[DFT-HSE06] zinc-blende GaAs (F-43m), As on Ga's site next to Ga on As's site, charge +1, spin 1/2, about Cs symmetry, nucleus: As with 4 Ga at 2.45 to 2.46 Å, 8.0 Å from the atom with the most spin, mean of 2 alike (remark: probably depends on the cell's size; sensitive to the k-mesh; the isotropic part lacks core polarization; in a test radical the isotropic part was over 25% off the all-electron value): principal ⁷⁵As hyperfine value (smallest in size) = -0.24 MHz, principal ⁷⁵As hyperfine value (middle in size) = -0.68 MHz, principal ⁷⁵As hyperfine value (largest in size) = 26.3 MHz
[DFT-r2SCAN] a Si dangling bond (backed by two Si and one Ge) with added Cl near the interface of SiO2 on Si0.5Ge0.5(001) strained to Si, 0.8 Å into the Si0.5Ge0.5 from interface 2 (remark: one site in one model; shallow levels aren't counted; a lower structure may be missing): stable charge across the gap of Si0.5Ge0.5 = 0.00 e
[PBEsol with a finer k-mesh on r²SCAN+rVV10 geometries] polar o-phase (Pca21) Hf0.5Zr0.5O2 (111) layer between two grounded Ir (111) contacts, 6 cation planes thick, ordered alloy, fcc Ir strained to fit the film, abrupt single-domain model, polarization counted from cubic fluorite, with 1 O added for each outermost cation at its top interface, polarized toward the top interface (remark: the same calculation in HSE06 missed its lab check): electron barrier (interface that the polarization points away from) = 1.91 eV, electron barrier (interface that the polarization points toward) = 2.74 eV, hole barrier (interface that the polarization points away from) = 2.11 eV, hole barrier (interface that the polarization points toward) = 1.28 eV
[RPBE] a single In adatom at an A step (with a square microfacet) of Au(111): energy at the step's foot relative to the terrace = -0.338 eV